{"compound": "TaNi₂Se₂S", "space_group": "P2₁/m", "method": "r²SCAN+rVV10", "mean interband ε2 from 800 to 2500 nm": 9.7}
{"compound": "Pd₅Pt₃", "space_group": "R-3m", "method": "DFT-r2SCAN", "mean interband ε2 from 800 to 2500 nm": 52}
{"compound": "BaAgGe2", "space_group": "Cmcm", "method": "DFT-r2SCAN", "mean interband ε2 from 800 to 2500 nm": 12}
{"compound": "Y₂Pt₉Cu", "space_group": "P4/mmm", "method": "DFT-r2SCAN", "mean interband ε2 from 800 to 2500 nm": 43}
{"compound": "ScZrNi₂Al₄", "space_group": "Amm2", "method": "DFT-r2SCAN", "mean interband ε2 from 800 to 2500 nm": 29}
{"compound": "Ti₃VGe₂C₂", "space_group": "P3m1", "method": "DFT-r2SCAN", "mean interband ε2 from 800 to 2500 nm": 29}
{"compound": "ZrAgAl", "space_group": "Cmcm", "method": "DFT-r2SCAN", "mean interband ε2 from 800 to 2500 nm": 28}
{"compound": "ZrNi2Cu", "space_group": "Pmmn", "method": "DFT-r2SCAN", "mean interband ε2 from 800 to 2500 nm": 33}